Calculated properties

An O atom (neighbours Zn at 1.91 Å (which has 4 O), Zn at 1.93 Å (4 O), In at 2.15 Å (5 O); 3.14 Å from the defect) at an O vacancy (charge +2; the missing O was bonded to 1 In and 3 Zn; nearest metals Zn at 2.5 Å, In at 2.8 Å, Zn at 2.9 Å, Zn at 3.0 Å and Zn at 3.1 Å) in non-crystalline In-Zn oxide of metal composition In:Zn = 1:2 was studied in HSE06 ΔSCF on r²SCAN geometries (remark: not checked against measurements; a learned potential made the glass; without the cell's charged background, about 0.2 eV higher per unit of positive charge), where its core-level O 1s binding-energy shift (relative to its element's mean in the defect-free film) equals -0.30 eV.

An O atom (bonded to 1 In and 2 Ga; 2.70 Å from the defect) at an O vacancy holding two H (charge +2; as one H on metal and a hydroxyl; the missing O was bonded to 2 Ga and 1 Zn; nearest metals Ga at 1.6 Å, Zn at 2.7 Å, Ga at 2.8 Å, Ga at 2.8 Å and Ga at 3.1 Å) in amorphous In-Ga-Zn oxide (In:Ga:Zn = 1:2:1) was studied in r2SCAN (remark: such values missed their lab check; a learned potential made the glass), where its quadrupole coupling C_Q of ¹⁷O equals 5.46 MHz and its field-gradient asymmetry η equals 0.53.

a Ga vacancy near the interface of Si3N4 on the polar faces of Al0.25Ga0.75N (3.2 Å into the Al0.25Ga0.75N from interface 1, the metal face, (0001), of Al0.25Ga0.75N against Si3N4, at a site bonded to 4 N) was studied in TASK (remark: one site in one model; a broken-symmetry spin state; the same calculation in HSE06 missed its lab check), where its effective correlation energy U (charge 0) equals 0.80 eV.

Technetium substituting for aluminum in 2H-AlN (charge -2, spin 2, about Cs symmetry, nucleus: Al with 4 N at 1.87 to 1.90 Å, 5.09 Å from the atom with the most spin, mean of 2 alike) was studied in HSE06, where its net spin on the atom (in its Voronoi cell) equals 0.005 electrons, its net s spin on the atom (in its PAW sphere) equals 0.002 electrons, its net p spin on the atom (in its PAW sphere) equals 0.002 electrons and its net d spin on the atom (in its PAW sphere) equals 0.001 electrons.

Within HSE06 on r²SCAN+rVV10 geometries, a coherent, periodic multilayer of rock-salt-type MgO and ZnO with layers parallel to (111) (1/1 cation-plane stacking, zero stress, R-3m symmetry) (remark: not checked against measurements) is found to have a calculated band gap of 4.5 eV.

N_O point defect close to the interface of amorphous Al2O3 on amorphous In3GaZn2O8 (2.4 Å into the amorphous In3GaZn2O8 from interface 1, at a site bonded to 2 Ga + 1 Zn, Fermi level at the VBM of amorphous In3GaZn2O8, against N2 molecules and O2 molecules) was studied in HSE06 (remark: one site in one model; includes a wider rearrangement of the stack; not checked against measurements), where its formation energy (charge +4) equals -2.75 eV and its formation energy (charge +2) equals 0.97 eV.

an O vacancy in the near-interface region of SiO2 on strained Si0.75Ge0.25(110) (matched to Si) (site in the amorphous SiO2 film, 0.3 Å off interface 1, CN = 2 (Si)) was studied in TASK (remark: one site in one model; includes a wider rearrangement of the stack; the same calculation in HSE06 missed its lab check), where its effective correlation energy U (charge -1) equals -1.88 eV.

Within r²SCAN+rVV10, DB_Si (Ge2O back-bond configuration) near the Si0.75Ge0.25(001)/SiO2/HfO2 interface (Si0.75Ge0.25 at the in-plane lattice constant of Si) (0.4 Å into the Si0.75Ge0.25 from interface 4, the lower (001) face of Si0.75Ge0.25 against SiO2, total charge 0, reaction: Si• + HF → Si-F + H) (remark: one path at one site in one model; the released atom ends up bonded, not free; an end point may not be fully relaxed; more than one step, with one saddle converged; not checked against measurements) is found to have an energy of the transition state relative to the neutral dangling bond alone and HF in the gas of 0.52 eV.

the antipolar Pbca phase of HfO2 with La substituted on 6.25% of the cation sites and 1.56% of the O sites vacant for charge compensation (in-plane cell vectors of the polar phase's (001) plane scaled by 0% biaxial strain, own orientation of lowest energy, one special quasi-random Hf30La2O63 cell) was studied in r²SCAN+rVV10 (remark: not checked against measurements), where its shortest edge of the pseudocubic cell equals 5.043 Å, its middle edge of the pseudocubic cell equals 5.080 Å and its longest edge of the pseudocubic cell equals 5.263 Å.

Within DD-r²SCAN, tungsten substituting for indium adjacent to a zinc antisite on the gallium site in monoclinic InGaZnO4 in P2/m (with an ordered cation distribution, In sublattice site surrounded by 6 O at 2.19 Å on average, net spin moment 0 μB when the charge is +2 and 1 μB when it is +1) (remark: such values missed their lab check) is found to have a relaxation energy (charge +2, from the geometry of charge +1) of 1.17 eV, a Huang Rhys factor (charge +2, from the geometry of charge +1) of 55, an effective phonon energy (charge +2, along the +2/+1 configuration coordinate) of 18 meV, a relaxation energy (charge +1, from the geometry of charge +2) of 1.26 eV, a Huang Rhys factor (charge +1, from the geometry of charge +2) of 62 and an effective phonon energy (charge +1, along the +2/+1 configuration coordinate) of 17 meV.

Ca on Hf's site next to W on Hf's site in monoclinic HfO2 in P21/c (in its lowest form at each charge) was studied in HSE06 (remark: not checked against measurements), where its relaxation volume (charge 0) equals 1.8 Å³, its slope of the formation energy with tensile biaxial strain in the (001) plane (charge 0) equals -58 meV/% and its slope of the formation energy with tensile strain under uniaxial stress along [100] (charge 0) equals -29 meV/%.

An N atom (in C2H6N; bonded to 2 C, and to Ti of the surface) of the adsorbed product of the step Zr(NMe2)4 → Zr(NMe2)3* + NMe2* on bare TiN(100) (coverage 0.86 per nm²) was studied in RPBE ΔSCF on r²SCAN+rVV10 geometries (remark: its lab check passed, but had no case like this; the program warned about the relaxation's electronic state; the product may have lower forms; the hole is probably overscreened in this small cell), where its core-level N 1s binding energy (from the Fermi level, calibrated to one measured line) equals 397.94 eV and its core-level N 1s binding-energy shift (relative to the substrate's own line) equals 0.72 eV.

Within r2SCAN, sodium substituting for copper adjacent to zinc substituting for copper in cuprite (Cu2O) (defect charge of -1) is found to have a Bader charge of O (mean over 2 atoms 1.7 Å from the defect's centre) of -1.16 e, a Bader charge of Cu (mean over 2 atoms 2.9 Å from the defect's centre) of 0.53 e, a Bader charge of Cu (mean over 2 atoms 3.0 Å from the defect's centre) of 0.51 e, a Bader charge of O (one atom 3.0 Å from the defect's centre) of -1.13 e, a Bader charge of Cu (one atom 3.1 Å from the defect's centre) of 0.52 e and a Bader charge of O (one atom 3.1 Å from the defect's centre) of -1.13 e.

the reaction Al(C2H5)2(Cp)* → Al(C2H5)2* + (Cp)* on Al-terminated D023-ZrAl3(110) was studied in r²SCAN+rVV10//rev-vdW-DF2 (remark: the same calculation in rev-vdW-DF2 missed its lab check; a reactant or product has no intact minimum), where its activation barrier from the adsorbed reactant equals 0.61 eV and its energy of the transition state relative to the gas-phase reactant equals -0.94 eV.

Within HSE06, an O-vacancy defect near the SiO2–4H-SiC(1-100) interface (site in the amorphous SiO2 film, 1.3 Å off interface 1, CN = 2 (Si)) (remark: one site in one model; its rebonding leaves an atom further out short of a bond; not converged with the cell's size; this method missed its lab check) is found to have an effective correlation energy U (charge +1) of -1.78 eV.

CH3N(CH3)CH2C(CH3)O adsorbed on Al/Ni-terminated NiAl(110) precovered with 2.4 dmap per nm² (1.64 nm² cell, dmap: 1-dimethylamino-2-propoxide) was studied in RPBE//rev-vdW-DF2 (remark: the same calculation in rev-vdW-DF2 missed its lab check on clean surfaces; the layer has a lower arrangement that the search missed; the clean surface's cell may differ in width; it binds differently on the clean surface), where its change in adsorption energy from the clean surface (positive if weaker) equals -0.14 eV.

Within LAK on r²SCAN geometries, an O atom (bonded to 1 In, 2 Ga and 1 Zn; 3.55 Å from the defect) at interstitial H (charge -1; as H on metal; nearest metals Zn at 1.7 Å, Zn at 1.7 Å, Ga at 2.6 Å, Ga at 3.1 Å and In at 3.3 Å) in non-crystalline In–Ga–Zn oxide with [In]:[Ga]:[Zn] = 1:4:1 (remark: such values missed their lab check; a learned potential made the glass; usually not the lowest form at this charge) is found to have a quadrupole coupling C_Q of ¹⁷O of -3.11 MHz.

Within rev-vdW-DF2, Ru(CH2CHCHCH2)(CO)3* → Ru(CH2CHCHCH2)(CO)2* + CO* on CH2CHCHCH2-precovered Ru(0001) (1.9 CH2CHCHCH2/nm²) (slab area 1.59 × 10⁻¹⁴ cm² per cell) (remark: this method missed its lab check on clean surfaces' barriers) is found to have an energy of the transition state relative to the gas-phase reactant of -3.48 eV and an energy of the transition state less that on the clean surface, both relative to the gas of 0.05 eV.

Within binary-encounter-Bethe (BEB) theory on G0W0 levels//ωB97X-D3(BJ), gaseous Al(O)Me (name: methyloxoaluminium) (remark: not checked against measurements) is found to have a total electron-impact ionization cross section at 10 eV of 0.0639 Å², a total electron-impact ionization cross section at 12 eV of 0.620 Å², a total electron-impact ionization cross section at 15 eV of 1.59 Å², a total electron-impact ionization cross section at 20 eV of 3.47 Å², a total electron-impact ionization cross section at 30 eV of 5.98 Å² and a total electron-impact ionization cross section at 50 eV of 7.95 Å².

Gallium substituting for zirconium in monoclinic ZrO2 in P21/c (charge 0, spin 1/2, about C1 symmetry, nucleus: O with 3 Zr at 2.05 to 2.20 Å, 2.73 Å from the atom with the most spin) was studied in DD-PBE0 on HSE06 geometries (remark: a lower, rearranged state exists), where its isotropic ¹⁷O hyperfine coupling a equals -9.75 MHz, its axial ¹⁷O hyperfine coupling b (A∥ = a + 2b) equals -8.96 MHz and its net spin on the atom (in its Voronoi cell) equals 0.051 electrons.

Within BEEF-vdW on rev-vdW-DF2 geometries, an ordered monolayer of the thiol C4H10S (R-SH → RS* + H*, R = butyl, H* on a surface anion) on bare RuO2(110) (remark: this kind of calculation missed its lab check; r2SCAN+rVV10's magnetism here may be an artefact; at one density or more, without spin, though the layer may be magnetic) is found to have a packing density with the lowest energy per molecule (out of 2.55, 3.4 and 5.1) of 2.55 molecules/nm².

Within r²SCAN+rVV10, polar o-Hf0.5Zr0.5O2 with 12.5% of the cations replaced by Ce (in-plane cell vectors of the polar phase's (111) plane scaled by -2% biaxial strain, own orientation of lowest energy, one special quasi-random Hf14Zr14Ce4O64 cell) is found to have an effective coordination number of Ce of 6.8, a mean bond length of Ce of 2.260 Å, an effective coordination number of Hf of 6.7, a mean bond length of Hf of 2.123 Å, an effective coordination number of Zr of 6.7 and a mean bond length of Zr of 2.136 Å.

isolated Ni adatom on an unsupported 1T-SnS2 monolayer was studied in r²SCAN+rVV10 + spin-orbit coupling (remark: at one charge the adatom has sunk in, nearly as a split interstitial; such values missed their lab check), where its transition level above valence band (+2/+1) equals -0.48 eV, its transition level below conduction band (+2/+1) equals 2.44 eV and its transition level relative to the vacuum level (+2/+1) equals -7.59 eV.

Lead substituting for carbon in orthorhombic Si2CN4 in Aea2 was studied in DD-RSH-CAM, where its distance from the Pb atom to its nearest neighbour, N (charge +1) equals 2.14 Å, its displacement of the Pb atom from the lattice site (charge +1) equals 1.79 Å, its distance from the Pb atom to its nearest neighbour, N (charge 0) equals 2.11 Å, its displacement of the Pb atom from the lattice site (charge 0) equals 1.56 Å, its distance from the Pb atom to its nearest neighbour, N (charge -1) equals 2.07 Å and its displacement of the Pb atom from the lattice site (charge -1) equals 0.89 Å.

an As vacancy with added H near the interface of Al2O3 on cation-terminated In0.5Ga0.5As(001) (2.0 Å into the In0.5Ga0.5As from interface 1, its upper cation-terminated (001) face against Al2O3) was studied in TASK (remark: one site in one model; a metastable level in HSE06; the passivant doesn't stay bonded at the defect; includes a wider rearrangement of the stack; its depth differs with its charge; the same calculation in HSE06 missed its lab check), where its transition level above valence band of In0.5Ga0.5As (+2/+1) equals 0.30 eV.

the reaction HfBr2* + H* → HfBr* + HBr* on the Hf/N-terminated HfN(100) surface was studied in optB88-vdW//rev-vdW-DF2 (remark: the same calculation in rev-vdW-DF2 missed its lab check; a lower path, on which other bonds change too, may exist; freeing the products takes more than this barrier; a reactant or product has no intact minimum), where its activation barrier from the separately adsorbed reactants equals 3.51 eV.

An O atom (neighbours In at 2.08 Å (which has 5 O), In at 2.20 Å (6 O), In at 2.29 Å (5 O), In at 2.45 Å (6 O); 2.32 Å from the defect) at an O vacancy (charge +2; the missing O was bonded to 4 In; nearest metals In at 2.5 Å, In at 2.5 Å, In at 2.5 Å, In at 2.7 Å and In at 3.5 Å) in In2O3 in the amorphous state (spectral broadening 1 eV, measured ZnO peak used as the energy calibration standard) was studied in LAK with a full core hole on r²SCAN geometries (remark: not checked against measurements; a learned potential made the glass), where its peak cross-section of the O K-edge absorption (1st of 4 peaks) equals 0.73 Mb, its peak cross-section of the O K-edge absorption (2nd of 4 peaks) equals 0.71 Mb, its peak cross-section of the O K-edge absorption (3rd of 4 peaks) equals 0.72 Mb and its peak cross-section of the O K-edge absorption (4th of 4 peaks) equals 0.35 Mb.

GaEt3 adsorbed on Ge(100)-(2×1), with one OH and one H on each dimer, and every OH on the same side of the row (adsorbed without dissociation, 0.78/nm²) was studied in RPBE-D3//r²SCAN+rVV10 (remark: not checked against measurements; at best metastable, as a reacted form is lower in r2SCAN+rVV10), where its adsorption energy (negative if bound) equals -0.91 eV.

the silylation channel of the gas-phase SiF4 + Si2Cl6 reaction leading to SiCl3SiF3 + SiCl3F was studied in ωB97X-D3(BJ), where its activation entropy at 298 K and 1 bar (from separated reactants, singlet path) equals -169.8 J/(mol K) and its zero-point contribution to the activation enthalpy (from separated reactants, singlet path) equals 1.4 kJ/mol.

The etch step (*N)Si(OH)3 + H2O(g) → *NH + Si(OH)4(g) (H2O breaking the last Si-N back bond, with a neighbouring group of the surface as the proton's relay; once the site has reacted with 2 H2O) on β-Si3N4(0001) with 6.0 NH2 and 6.0 NH per nm² (1.50 nm² cell) was studied in HSE06-D3(BJ)//r²SCAN+rVV10 with a CCSD(T) cluster correction (remark: r2SCAN+rVV10 missed its lab check on barriers; a lower path may exist), where its activation barrier (from the adsorbed state) equals 1.94 eV, its transition-state energy (relative to the separated reactants) equals 1.40 eV and its reverse barrier (from the adsorbed products) equals 2.56 eV.

A Zn atom (bonded to 3 O; to 4 O without the defect; 2.58 Å from the defect) at an O vacancy with one H 3.5 Å away (charge -1; as H on metal; the missing O was bonded to 1 In and 3 Zn; the metals nearest to the vacant site are In at 1.6 Å, Zn at 1.9 Å, Zn at 2.6 Å, Zn at 2.6 Å and Zn at 3.0 Å) in non-crystalline In-Zn oxide of metal composition In:Zn = 1:5 was studied in r2SCAN (remark: not checked against measurements; a learned potential made the glass; metals trap two of the electrons, and in HSE06 such forms are almost never as stable as charge +1; includes a lasting rearrangement of the glass; without the cell's charged background, about 0.2 eV higher per unit of positive charge; with the core hole its sign may differ), where its initial-state Zn 1s binding-energy shift (relative to its element's mean in the defect-free film) equals 0.79 eV and its initial-state Zn 1s binding-energy shift (relative to the same atom without the defect) equals 0.88 eV.

Within r2SCAN, a Ga atom (bonded to 4 O; 2.87 Å from the defect) at interstitial H (charge +1; as a hydroxyl; nearest metals Ga at 2.4 Å, Ga at 2.4 Å, Ga at 2.5 Å, Ga at 2.9 Å and Zn at 3.1 Å) in non-crystalline Ga-Zn oxide of metal composition Ga:Zn = 5:1 (remark: not checked against measurements; a learned potential made the glass; without the cell's charged background, about 0.2 eV higher per unit of positive charge; with the core hole its sign may differ) is found to have an initial-state Ga 1s binding-energy shift (relative to its element's mean in the defect-free film) of 0.22 eV and an initial-state Ga 1s binding-energy shift (relative to the same atom without the defect) of 0.08 eV.